DFT results

formula, symmetry, functional, theoretical band gap [eV]
orthorhombic Ti₃Se, "Cmcm, orthorhombic", r²SCAN, 0.00